First-principles data

compound & case & theory & remark & result \\
\hline
one Cu adatom on unsupported graphene with one missing C atom, under 4% biaxial tension & - & r2SCAN+rVV10 & this method missed its lab check & binding energy (at its deepest site, against the free atom, positive if bound) 5.09 eV; energy relative to the free atom (at the transition state for passing through) -4.56 eV; energy relative to bulk Cu (at its deepest site) -0.95 eV; energy relative to bulk Cu (at the transition state for passing through) -0.42 eV; energy relative to an adatom on the pristine sheet (at its deepest site) -4.31 eV; energy relative to an adatom on the pristine sheet (at the transition state for passing through) -3.78 eV \\
graphene-supported single Cl adatom & - & r2SCAN+rVV10 in VASP & this method missed its lab check on barriers & hopping diffusion barrier in the easiest direction 0.012 eV \\
CH3C(CH3)OH adsorbed on W(110) & - & rev-vdW-DF2 & - & net Bader charge on the adsorbate -0.46 e; work function change on adsorption (one adsorbate per 1.14 nm²) -0.72 eV; highest harmonic wavenumber of the adsorbate 3567 cm-1 \\
amorphous GaZnO_x (Ga/Zn = 1/1) & O atom (bonded to 2 Ga and 2 Zn at 1.90 to 2.35 Å), melt-quench model no. 1, without defects & LAK on r2SCAN geometries & such values missed their lab check; a learned potential made the glass & quadrupole coupling C_Q of ¹⁷O -3.70 MHz \\
the Al vacancy on Al-terminated CsCl-type RuAl(100) & ideal cut, lowest-energy termination & DFT (PBEsol) & not checked against measurements; uses lower magnetic states in which it wasn't relaxed & effective formation energy (against the bulk, stoichiometric crystal at 300 °C) 1.33 eV \\
gas-phase dissociative ionization e⁻ + Co(tBu-dad) → Co + tBu-dad⁺ + 2 e⁻ & tBu-dad: 1,4-di-tert-butyl-1,4-diazabutadiene & ωB97M-V//ωB97X-D3(BJ) & not checked against measurements; a ground state's spin is unsure & thermochemical threshold energy at 0 K 10.44 eV \\
α-quartz SiO$_2$(0001) with a geminal silanol density of 9.7 nm⁻² & surface O atom (bonded to Si; accepting an H bond from N, accepting an H bond from O; 0.3 Å below the adsorbate-free surface's top heavy atom) beside reacted HfCp(NMe2)3 (turned into C11H25HfN3 (with H2 from the slab, on O)), adsorbed at a surface density of 0.70 × 10¹⁴ per cm² & r2SCAN+rVV10 & other products may be lower & bond length O-Si 1.58 Å; hydrogen-bond length from H to its acceptor (accepted from O) 1.49 Å; hydrogen-bond length from H to its acceptor (accepted from N) 1.73 Å \\
reaction Ni(EtCp)* + H* → Ni* + EtCpH* on Ni(111) & EtCpH: 1-ethylcyclopentadiene & r2SCAN+rVV10//rev-vdW-DF2 & the same calculation in rev-vdW-DF2 missed its lab check; only an estimate, as no saddle converged & activation barrier from the separately adsorbed reactants 1.47 eV \\
Mo(110) with 5.4 Cl per nm² on its terrace & etch step *MoO2Cl + *Cl → MoO2Cl2(g) (the Mo is an adatom, and takes Cl from the terrace), 1.12 nm² cell & transition-state theory on rev-vdW-DF2//r2SCAN+rVV10 & not checked against measurements; the products lie above the transition state & log10 of the rate constant of crossing the barrier in s⁻¹ (from the start of the path, 25 °C) 10.9; log10 of the rate constant of crossing the barrier in s⁻¹ (from the start of the path, 250 °C) 11.7; log10 of the rate constant of crossing the barrier in s⁻¹ (from the start of the path, 600 °C) 12.1 \\
appearance of F⁺ from gaseous BFCl$_2$ under electron impact (co-products: BCl$_2$ + 2 e⁻) & - & B2GP-PLYP-D3(BJ)//ωB97X-D3(BJ) & not checked against measurements & thermochemical threshold energy at 0 K 24.40 eV \\
amorphous In-Ga-Zn-O (In:Ga:Zn = 2:1:1) & In atom (bonded to 6 O; 2.54 Å from the defect) at interstitial H (charge +1; as a hydroxyl; nearest metals Ga at 2.4 Å, In at 2.5 Å, Zn at 2.6 Å, In at 2.6 Å and Zn at 3.0 Å) & LAK on r2SCAN geometries & such values missed their lab check, which had only other elements; a learned potential made the glass; the sign means little, as η is near 1 & quadrupole coupling C_Q of ¹¹⁵In -208 MHz \\
the gas-phase dissociation SiF(OH)2 → SiF(OH) + OH & - & B2GP-PLYP-D3(BJ)//ωB97X-D3(BJ) & not checked against measurements & bond dissociation energy at 0 K 3.41 eV \\
gas-phase reaction SnBr2 → SnBr + Br & - & PBE0-D3(BJ) & spin-orbit coupling is treated only roughly & bond dissociation enthalpy at 298 K 323.6 kJ/mol; reaction entropy at 298 K and 1 bar 113 J/(mol K) \\
clean NiSi(010) surface (indexed in Pnma with b as the shortest axis) & surface Ni atom (bonded to 4 Si, and to P of the adsorbate; 0.2 Å above the adsorbate-free surface's top heavy atom) beside intact adsorbed PH3, adsorbed at a surface density of 0.89 × 10¹⁴ per cm² & r2SCAN ΔSCF on r2SCAN+rVV10 geometries & its lab check passed, but had no case like this; the thin slab distorts; the surface is metastable, as it has a lower form; at best metastable, as a reacted form is lower & core-level Ni 2p3/2 binding-energy shift (relative to the substrate's own line) -0.39 eV; initial-state part of the Ni 2p3/2 shift (relative to the substrate's own line) -0.40 eV; final-state (screening) part of the Ni 2p3/2 shift (relative to the substrate's own line) 0.01 eV \\
second transition state in the aqueous cleavage of the Si-Si bond of SiH(OH)-SiH2 in the ring SiH(OH)(SiH2)4 (a cluster model of amorphous silicon) by F⁻ & 3 further explicit waters, etchant at 1 mol/L, associative path; at this point: Si-Si breaks & B3LYP-D4/C-PCM & - & Si-Si distance (bond to the leaving group) 3.150 Å; magnitude of the imaginary frequency 97 cm-1 \\
free-standing α-Al$_2$O$_3$(10$\bar{1}$0) slab (corundum, R$\bar{3}$c) with 9 cation layers & indices defined for lattice constants 4.8, 4.8, 13.0 Å, nothing adsorbed & one-shot HSE06 on r2SCAN+rVV10 orbitals and geometries & not checked against measurements; the k-mesh can miss a band edge & ionisation energy (mean of both faces) 8.08 eV; electron affinity (mean of both faces) 2.53 eV; theoretical band gap (counting any surface states) 5.55 eV \\